First-principles data

Within DFT-r2SCAN, Ba4PdTi2O10 [Cmce, #64] (remark: without LO-TO splitting) is found to have a maximum zone-center phonon frequency (no LO-TO splitting) of 805 cm^-1.
Within r²SCAN+U, Sr2ScMoO6 [P21/c] is found to have an atomic volume of 13 Å3/atom.
Within DFT-r2SCAN, Nb3Co2Si [Fd-3m, #227] is found to have a first moment of the normalized niobium partial phonon density of states of 156 cm^-1, a first moment of the normalized cobalt partial phonon density of states of 217 cm^-1 and a first moment of the normalized silicon partial phonon density of states of 337 cm^-1.
Ir4SiP [P4/mmm] was studied in PBEsol with spin–orbit coupling, where its superconducting energy gap equals 0.049 meV, its London length λ_L equals 31 nm, its SC coherence length (ξ) equals 2000 nm, its γ (with electron-phonon mass enhancement) equals 13 mJ/(K² mol of formula units), its density of states at the Fermi level for both spins equals 0.68 per eV per atom and its plasma frequency equals 7.5 eV.